Simulation summary

A substitutional phosphorus impurity at the tellurium site in a sheet of In$_{2}$TeSe (25% P substitution) was studied in WC, where its total spin moment per cell equals 0.960 μB and its maximum local spin moment equals 0.444 μB. The neutral niobium self-interstitial in YGe$_{2}$NbO$_{8}$ (I-4) (24-site supercell) was studied in GGA-PBEsol, where its total spin moment per cell equals 0.975 μB and its maximum local spin moment equals 0.314 μB. A substitutional phosphorus impurity at the carbon site (site 4 of 6) in TiSiC$_{2}$ (P3m1) (on 1 of 18 sublattice sites) was studied in HSEsol (remark: doubtful), where its total spin moment per cell equals 0.500 μB and its maximum local spin moment equals 0.101 μB. Within GGA-PBE, a substitutional manganese impurity at the lithium site in LiH$_{2}$N (P4$_{2}$/ncm) (12.5% Mn substitution) (remark: doubtful: the moment doesn't fit the electron count, so bands are partly filled on this k-mesh) is found to have a total spin moment per cell of 4.13 μB and a maximum local spin moment of 3.731 μB. Within r²SCAN, a substitutional hafnium impurity at the indium site (site 1 of 2) in In$_{2}$AlP$_{3}$ (P3m1) (on 1 of 8 sublattice sites) (remark: doubtful: the moment doesn't fit the electron count, so bands are partly filled on this k-mesh) is found to have a total spin moment per cell of 0.883 μB and a maximum local spin moment of 0.373 μB. Within PBE+D3(BJ), a neutral mercury vacancy in Mg$_{3}$HgO$_{4}$ (Cmmm) (32-site supercell) is found to have a total spin moment per cell of 2 μB and a maximum local spin moment of 0.181 μB. Within DFT-LDA, a neutral tungsten vacancy in WMoSe$_{4}$ (P-6m2) (24-site supercell) (remark: doubtful: the moment doesn't fit the electron count, so bands are partly filled on this k-mesh) is found to have a total spin moment per cell of 0.584 μB and a maximum local spin moment of 0.062 μB. A substitutional lutetium impurity at the barium site in tetragonal BaO$_{2}$ (I4/mmm) (on 1 of 8 sublattice sites) was studied in r2SCAN+D3(BJ), where its total spin moment per cell equals 1 μB and its maximum local spin moment equals 0.476 μB. Al substituting for Ge in GeSiN2O (Cc) (25% Al) was studied in DFT-LDA (remark: doubtful: the moment doesn't fit the electron count, so bands are partly filled on this k-mesh), where its total spin moment per cell equals 0.740 μB and its maximum local spin moment equals 0.136 μB. A substitutional selenium impurity at the bromine site in a sheet of Sc$_{2}$F$_{3}$Br$_{3}$ (on 1 of 12 sublattice sites) was studied in WC, where its total spin moment per cell equals 1 μB and its maximum local spin moment equals 0.685 μB. A substitutional lutetium impurity at the calcium site in cotunnite-type CaH$_{2}$ (on 1 of 8 sublattice sites) was studied in HSEsol (remark: doubtful), where its total spin moment per cell equals 0.499 μB and its maximum local spin moment equals 0.046 μB. A substitutional molybdenum impurity at the niobium site (site 1 of 2) in LaYNb$_{2}$O$_{8}$ (C2) (on 1 of 4 sublattice sites) was studied in GGA-PBE, where its total spin moment per cell equals 1 μB and its maximum local spin moment equals 0.419 μB. Within r2SCAN0, a substitutional bromine impurity at the selenium site in Ga$_{4}$SeS$_{3}$ (P3m1) (biaxial ε$_{∥}$ = -2.4% on (0001), doping level 1/4) (remark: doubtful) is found to have a total spin moment per cell of 0.500 μB and a maximum local spin moment of 0.037 μB. A neutral germanium vacancy (4-fold site) in Ge$_{4}$SnSiN$_{8}$ (R3m) (28-site supercell) was studied in r²SCAN, where its total spin moment per cell equals 4 μB and its maximum local spin moment equals 0.637 μB. Within r2SCAN+rVV10, a substitutional bromine impurity at the chlorine site in H$_{12}$CrN$_{4}$Cl$_{2}$I (C2/m) (on 1 of 4 sublattice sites) is found to have a total spin moment per cell of 6 μB and a maximum local spin moment of 2.942 μB. Within GGA-PBEsol, a substitutional antimony impurity at the nickel site in NiO (R-3m) (on 1 of 14 sublattice sites) (remark: doubtful: the moment doesn't fit the electron count, so bands are partly filled on this k-mesh) is found to have a total spin moment per cell of 1.434 μB and a maximum local spin moment of 1.268 μB.